First-principles data

1. clean Cu(111), N atom (bonded to 2 C and Si; one of 3 alike) of intact adsorbed SiH(NMe2)3, 1.14 nm⁻² coverage: r²SCAN ΔSCF on r²SCAN+rVV10 geometries (remark: its lab check passed, but had no case like this; the hole is probably overscreened in this small cell) E$_{B}$(N 1s) (E$_{F}$ = 0, calibrated to one experimental line) 398.89 eV
2. the reaction CH3N* → CH3* + N* on Co(0001): RPBE//rev-vdW-DF2 intrinsic activation energy of the surface step, from the adsorbed reactant 1.67 eV
3. AlH₃* + RhCl₃* → AlH₃Cl* + RhCl₂* on Rh(111): r²SCAN+rVV10//rev-vdW-DF2 (remark: this method puts whole depositions too far uphill; the slab's lower magnetic state isn't used) ΔE$_{r}$ (each adsorbed species calculated separately) -1.04 eV
4. monoclinic hafnium dioxide, $\mathrm{F_{O}}$–$\mathrm{Va_{O}}$, charge -2, spin 1/2, on the O site with 4 Hf at a mean 2.20 Å and the O site with 3 Hf at a mean 2.08 Å, about C1 symmetry, nucleus: Hf with 6 O at 2.13 to 2.32 Å, 3.17 Å from the atom with the most spin: DFT-HSE06 (remark: hardly checked against measurements for such a metal; the orbital term is left out, and may be large; the isotropic part lacks core polarization) ¹⁷⁷Hf principal hyperfine coupling constant (smallest in magnitude) 78.7 MHz, intermediate-magnitude principal value of the ¹⁷⁷Hf hyperfine tensor 81.8 MHz, principal component of A(¹⁷⁷Hf) with the largest absolute value 103 MHz
5. SiF$_{2}$N(CH$_{3}$)$_{2}$* → SiFN(CH$_{3}$)$_{2}$* + F* on Ru/Si-terminated RuSi(110) with the CsCl structure: RPBE//rev-vdW-DF2 intrinsic activation energy of the surface step, from the adsorbed reactant 0.66 eV
6. gaseous SiCl(NH3), name: amminechlorosilicon: B2GP-PLYP-D3(BJ)//ωB97X-D3(BJ) (remark: not checked against measurements) first vertical ionization energy 6.28 eV, IP_ad 6.13 eV, adiabatic EA (anion relaxes to weakly associated fragments) 0.54 eV, anion vertical detachment energy (anion consists of loosely bound fragments) 1.55 eV
7. wurtzite aluminum nitride, $\mathrm{N_{Al}}$, charge +2, C3v symmetry, atom: the defect's N, with 4 N as neighbours: DFT-r2SCAN Einstein frequency along the stiffest axis (all other atoms fixed) 641 cm-1, second-highest vibrational wavenumber from the single-atom partial Hessian (all other atoms frozen) 623 cm-1, lowest vibrational wavenumber from the single-atom partial Hessian (all other atoms frozen) 622 cm-1
8. gas-phase dissociative ionization e⁻ + GaMe2(SiCl3) → GaMe2⁺ + SiCl3 + 2 e⁻: B2GP-PLYP-D3(BJ)//ωB97X-D3(BJ) (remark: not checked against measurements) thermochemical threshold at 0 K 9.02 eV